Task: estimate the r2SCAN result for the zinc indium tin oxide ZnIn2SnO6 in R3.
Answer: density 7.03 g/cm³, energy above competing phases 41 meV/atom and cohesive energy 4.43 eV/atom

Q: What does r2SCAN+rVV10 give for the copper scandium selenide CuScSe2 in C2/m?
A: The density is 5.42 g/cm³, the energy above competing phases is -3 meV/atom and the cohesive energy is 4.72 eV/atom.
In the lab, CuScSe2 (trigonal, P-3) shows a density of 5.39 g/cm³ (X-ray).

Task: estimate the r2SCAN result for the copper zinc silicide Cu6ZnSi in P-6m2.
Answer: density 8.41 g/cm³, energy above competing phases 11 meV/atom, cohesive energy 3.76 eV/atom and states at Fermi level 0.29 per eV per atom

Task: estimate the r2SCAN result for the holmium tantalum oxide HoTa7O19 in P-6c2.
Answer: density 8.69 g/cm³ and energy above competing phases -1 meV/atom